Task: estimate the r2SCAN+rVV10//rev-vdW-DF2 result for solid Cr(C9H12O3)(CO)3 (C9H12O3 has SMILES COc1cc(OC)cc(OC)c1) (R3c phase, molecular solid, 2 formula units in each primitive cell) (remark: the same calculation in rev-vdW-DF2 missed its lab check on differences between like compounds).
Answer: electronic energy change on sublimation (no vibrational terms) 146.0 kJ/mol and solid-to-gas enthalpy change at 298 K 139.2 kJ/mol

Q: What does RPBE at r2SCAN's lattice give for a defect pair of Al replacing Zn and Sn replacing Zn in zinc monoxide (charge +1, Cs symmetry, local vibrational mode: the 3rd highest of 7) (remark: its lab check passed, but had no case like this; the structure may be metastable in r2SCAN)?
A: The ω_harm is 694 cm⁻¹.

Q: What does rev-vdW-DF2 give for atomic Si adsorbed on Si-terminated PtSi(011) (axes b < a < c) precovered with 15.8 Si per nm² (1.58 nm² surface supercell) (remark: the search may have missed a lower arrangement of the layer)?
A: The shortest bond between an Si atom of the adsorbate and an Si atom of the surface is 2.40 Å.

Q: What does optB88-vdW//rev-vdW-DF2 give for SiHCl3* → SiCl3* + H* on Si-terminated RhSi(011) (MnP type, b < a < c) with 20.2 Rh nm⁻² preadsorbed (1.58 nm² surface supercell) (remark: the same calculation in rev-vdW-DF2 missed its lab check on clean surfaces' barriers; an adsorbed state may be short-lived; it may split as it lands; the path may rise further; only an estimate, as no saddle converged; further bonds break past the saddle)?
A: The intrinsic activation energy of the surface step, from the adsorbed reactant is 0.21 eV.

Q: What does HSE06 on r2SCAN+rVV10 geometries give for Ca-substituted, O-deficient nonpolar orthorhombic HfO2 (Pbcn), with Ca on 3.12% of the cation sites, compensating vacancies on 1.56% and uncompensated vacancies on 3.12% of the O sites (cell and ions relaxed to zero stress, single Hf31CaO61 SQS cell) (remark: not checked against measurements)?
A: The total energy difference with respect to the polar Pca2_1 polymorph is 43.2 meV per formula unit.

Task: estimate the LDA on r2SCAN+rVV10 geometries result for a shorted capacitor of polar (Pca21) Hf0.5Zr0.5O2 (001) on Ti-ended TiN(111) and under Mo(110) (8 cation planes thick, ordered alloy, rock-salt TiN and bcc Mo strained to fit the film, abrupt single-domain model, polarization counted from cubic fluorite, polarized toward the top interface) (remark: the same calculation in HSE06 missed its lab check).
Answer: E_C − E_F at the interface that the polarisation points away from 0.80 eV, n-type Schottky barrier with polarisation pointing towards the interface 1.35 eV, E_F − E_V at the interface that the polarisation points away from 3.20 eV and hole Schottky barrier height with polarization pointing toward the interface 2.65 eV

Task: estimate the LAK on r2SCAN geometries result for an O atom (bonded to 2 In and 1 Ga; 3.09 Å from the defect) at an O vacancy (charge +2; the missing O was bonded to 2 In and 1 Zn; nearest metals In at 2.3 Å, Zn at 2.4 Å, In at 2.6 Å, Zn at 2.9 Å and In at 3.1 Å) in amorphous oxide with a metal composition of In:Ga:Zn = 4:1:1 (remark: such values missed their lab check; a learned potential made the glass).
Answer: ¹⁷O C_Q 4.46 MHz

Q: What does optB88-vdW//rev-vdW-DF2 give for the reaction Zr(C2H5)CpCl2* → ZrCpCl2* + C2H5* on Al-terminated D023-ZrAl3(110) (remark: the same calculation in rev-vdW-DF2 missed its lab check; a bond is so stretched that an adsorbate may be little more than its pieces)?
A: The intrinsic activation energy of the surface step, from the adsorbed reactant is 0.01 eV.